CaNi2B2 (C2/c) by r²SCAN → density of states within about 0.2 eV of the Fermi energy 0.235 states/eV per atom
CaZn2GaSi (I4mm), constrained to the SrZn2GaSi lattice by GGA-PBEsol → density of states within about 0.2 eV of the Fermi energy 0.231 states/eV per atom
CuHfP2 (P4/nmm) by MS-B86bl (remark: doubtful: the average over energy may be far from the value at the Fermi level itself, and can even change the other way) → density of states within about 0.2 eV of the Fermi energy 0.294 states/eV per atom
Zr4CN2 (I-4m2) by rev-vdW-DF2 → density of states within about 0.2 eV of the Fermi energy 0.633 states/eV per atom
Ti4ZnInC2 (P-6m2) by HSE → density of states within about 0.2 eV of the Fermi energy 0.387 states/eV per atom
TiVC2 (R-3m) by r²SCAN → density of states within about 0.2 eV of the Fermi energy 0.407 states/eV per atom, average Fermi velocity 4.268 10⁵ m/s, direction-averaged Drude plasma frequency 4.868 eV, in-plane Drude plasma frequency 4.802 eV, c-axis Drude plasma frequency 4.998 eV, (ρλ)_avg over directions 10.28 10⁻¹⁶ Ω m²
W3Ru (Immm) by HSE → density of states within about 0.2 eV of the Fermi energy 0.629 states/eV per atom, average Fermi velocity 4.881 10⁵ m/s
Ga4BP4Sb (R3m), at a pressure of 12 GPa by HSE → density of states within about 0.2 eV of the Fermi energy 0.089 states/eV per atom
Hf2PdAg (Fm-3m) by vdW-DF2 → density of states within about 0.2 eV of the Fermi energy 1.241 states/eV per atom, average Fermi velocity 3.362 10⁵ m/s
MnFe2ZnN (P4/mmm), under biaxial strain of +1% in the (110) plane by r²SCAN → density of states within about 0.2 eV of the Fermi energy 0.451 states/eV per atom, electron spin polarization in an energy window around EF -66.57 %, max. atomic spin moment ms 3.260 μ_B, elastic strain energy 2.099 meV per atom, mean biaxial stress (tension positive) 2.937 GPa
Mo2InC (P-6m2) by SCAN → density of states within about 0.2 eV of the Fermi energy 0.540 states/eV per atom, average Fermi velocity 3.954 10⁵ m/s
MnFe2Sn (Fm-3m) by HLE17 (remark: not the ground state) → density of states within about 0.2 eV of the Fermi energy 1.398 states/eV per atom, average Fermi velocity 2.078 10⁵ m/s, electron spin polarization in an energy window around EF -75.44 %, max. atomic spin moment ms 3.360 μ_B